{"compound": "CaFeMnP2", "space_group": "I-4m2, tetragonal", "method": "hybrid DFT (HSE06)", "D(E) averaged from about 0.2 eV below to about 0.2 eV above E_F [states/eV per atom]": 0.404, "Hill-averaged shear modulus G_H [GPa]": 87.04, "VRH Young's modulus [GPa]": 197.8, "C11 [GPa]": 322.3, "C12 [GPa]": 55.97, "C13 [GPa]": 24.31}
{"compound": "Nb4Cu", "space_group": "Fmmm", "system": "on the lattice of Nb4Au", "method": "DFT (PBEsol)", "D(E) averaged from about 0.2 eV below to about 0.2 eV above E_F [states/eV per atom]": 0.959}
{"compound": "TiVInC", "space_group": "P-3m1", "method": "MS-PBEl", "D(E) averaged from about 0.2 eV below to about 0.2 eV above E_F [states/eV per atom]": 0.584}
{"compound": "Pt5Pd", "space_group": "P4/mmm", "method": "MS1", "D(E) averaged from about 0.2 eV below to about 0.2 eV above E_F [states/eV per atom]": 1.616}
{"compound": "Nb2VMn3", "space_group": "P4/mmm, tetragonal", "system": "+3% (110) biaxial strain, out-of-plane dimension fixed", "method": "DFT (r2SCAN)", "D(E) averaged from about 0.2 eV below to about 0.2 eV above E_F [states/eV per atom]": 0.295, "strain-induced change in total energy [meV atom⁻¹]": 37.68, "average of the two in-plane principal stresses (tension taken as positive) [GPa]": 14.02}
{"compound": "MnIrPtAl", "space_group": "F-43m, cubic", "method": "WC", "D(E) averaged from about 0.2 eV below to about 0.2 eV above E_F [states/eV per atom]": 0.550, "⟨v_F⟩ [10⁵ m/s]": 4.019, "spin polarisation in the vicinity of the Fermi level [%]": -27.32, "largest local magnetic moment (spin contribution) [μB]": 3.628}
{"compound": "AgCu", "space_group": "Pm-3m, cubic", "method": "DFT (PBEsol)", "D(E) averaged from about 0.2 eV below to about 0.2 eV above E_F [states/eV per atom]": 0.286, "⟨v_F⟩ [10⁵ m/s]": 12.57, "C11 [GPa]": 136.5, "C12 [GPa]": 138.4, "C44 [GPa]": 82.11}
{"compound": "Ta4AlW5", "space_group": "P4/mmm, tetragonal", "method": "TPSS", "D(E) averaged from about 0.2 eV below to about 0.2 eV above E_F [states/eV per atom]": 0.707}
{"compound": "TaTi2SiC4", "space_group": "P3m1, trigonal", "system": "uniaxially strained by -0.8% along [0001]", "method": "DFT (LDA)", "D(E) averaged from about 0.2 eV below to about 0.2 eV above E_F [states/eV per atom]": 0.295, "strain-induced change in total energy [meV atom⁻¹]": 0.426, "uniaxial stress σ (positive in tension) [GPa]": -1.487}
{"compound": "ZrNb2Mo3", "space_group": "P4/mmm, tetragonal", "system": "at the lattice parameters of TiNb2Mo3", "method": "hybrid DFT (HSE06)", "D(E) averaged from about 0.2 eV below to about 0.2 eV above E_F [states/eV per atom]": 0.802}
{"compound": "CaF2-type PtAl2", "system": "uniaxially strained by -3.6% along [001]", "method": "GW (G0W0@PBEsol)", "D(E) averaged from about 0.2 eV below to about 0.2 eV above E_F [states/eV per atom]": 0.390, "⟨v_F⟩ [10⁵ m/s]": 9.883}
{"compound": "Ni3In2Ge", "space_group": "P6/mmm, hexagonal", "system": "biaxially strained by -0.8% in the (11-20) plane", "method": "optB86b-vdW", "D(E) averaged from about 0.2 eV below to about 0.2 eV above E_F [states/eV per atom]": 0.559}
{"compound": "SnReS4", "space_group": "R3m, rhombohedral", "method": "HSE06+D3(BJ)", "D(E) averaged from about 0.2 eV below to about 0.2 eV above E_F [states/eV per atom]": 0.250}
{"compound": "TiWAl", "space_group": "P63/mmc, hexagonal", "method": "MS2", "D(E) averaged from about 0.2 eV below to about 0.2 eV above E_F [states/eV per atom]": 0.510}
{"compound": "LaPt2In2B", "space_group": "P4/mmm, tetragonal", "method": "DFT (PBEsol)", "D(E) averaged from about 0.2 eV below to about 0.2 eV above E_F [states/eV per atom]": 0.614, "Hill-averaged shear modulus G_H [GPa]": 50.09, "VRH Young's modulus [GPa]": 132.8, "C11 [GPa]": 224.9, "C12 [GPa]": 91.70, "C13 [GPa]": 83.09}
{"compound": "ScAuC2", "space_group": "Amm2, orthorhombic", "method": "hybrid DFT (HSE06)", "D(E) averaged from about 0.2 eV below to about 0.2 eV above E_F [states/eV per atom]": 0.268, "⟨v_F⟩ [10⁵ m/s]": 5.927}
{"compound": "Zr3Mn2Pd", "space_group": "P4/mmm, tetragonal", "method": "DFT (r2SCAN)", "D(E) averaged from about 0.2 eV below to about 0.2 eV above E_F [states/eV per atom]": 0.365}
{"compound": "SrAu2Si2", "space_group": "I4/mmm", "system": "on the lattice of SrCu2Si2", "method": "rSCAN", "D(E) averaged from about 0.2 eV below to about 0.2 eV above E_F [states/eV per atom]": 0.240}
{"compound": "WTlOBr4", "space_group": "C2/m, monoclinic", "method": "DFT (r2SCAN)", "D(E) averaged from about 0.2 eV below to about 0.2 eV above E_F [states/eV per atom]": 0.863}
{"compound": "Ag5Al", "space_group": "P4/mmm, tetragonal", "method": "hybrid DFT (HSE06)", "D(E) averaged from about 0.2 eV below to about 0.2 eV above E_F [states/eV per atom]": 0.245}
{"compound": "Zr2Ir3Cd2", "space_group": "R-3m, rhombohedral", "method": "r2SCAN+SOC", "D(E) averaged from about 0.2 eV below to about 0.2 eV above E_F [states/eV per atom]": 0.459}
{"compound": "VRuAgZn", "space_group": "F-43m, cubic", "system": "at the lattice parameters of VRuRhZn", "method": "WC", "D(E) averaged from about 0.2 eV below to about 0.2 eV above E_F [states/eV per atom]": 1.019, "⟨v_F⟩ [10⁵ m/s]": 2.812, "spin polarisation in the vicinity of the Fermi level [%]": 25.16, "largest local magnetic moment (spin contribution) [μB]": 0.701}
{"compound": "TiW2RuN2", "space_group": "Imm2, orthorhombic", "method": "DFT (LDA)", "D(E) averaged from about 0.2 eV below to about 0.2 eV above E_F [states/eV per atom]": 0.450}
{"compound": "Ca2RhCuGa", "space_group": "Imm2, orthorhombic", "system": "P = 2 GPa", "method": "DFT (LDA)", "D(E) averaged from about 0.2 eV below to about 0.2 eV above E_F [states/eV per atom]": 0.518}